Simulation summary

compound	space group	system	functional	remark	effective formation energy at low temperature (stoichiometric crystal) [eV]
Al-Zr compound Al$_3$Zr	#139	aluminum monovacancy, Wyckoff position 4c (Al), D0_23 phase	PBEsol + dilute-defect thermodynamics	not checked against measurements	1.75
titanium silicide (TiSi)	#62	titanium self-interstitial, after kicking one silicon atom out of its site	RPBE + dilute-defect thermodynamics	not checked against measurements; it's magnetic in only some functionals	5.54
Al-Lu compound Al$_3$Lu	#221	lutetium monovacancy	r2SCAN + dilute-defect thermodynamics	not checked against measurements	1.29
Au-Al compound AuAl	#11	gold monovacancy, the 2e Au site whose nearest neighbor is Al at 2.61 Å, cell with β = 92°	PBEsol + dilute-defect thermodynamics	not checked against measurements	0.96
Al-Ca compound Al$_4$Ca	#139	calcium-on-aluminum antisite, crystallographic position 4d, occupied by Al in the ideal crystal	PBEsol + dilute-defect thermodynamics	not checked against measurements	3.00
rhodium silicide (Rh$_2$Si)	#62	silicon self-interstitial	PBEsol + dilute-defect thermodynamics	not checked against measurements; a host atom left its site as it relaxed; may depend on the cell's size	4.20
zirconium silicide (Zr$_2$Si)	#140	silicon-on-zirconium antisite	PBEsol + dilute-defect thermodynamics	not checked against measurements	2.44
Ru-Al compound RuAl	#221	ruthenium-on-aluminum antisite	PBEsol + dilute-defect thermodynamics	not checked against measurements	1.14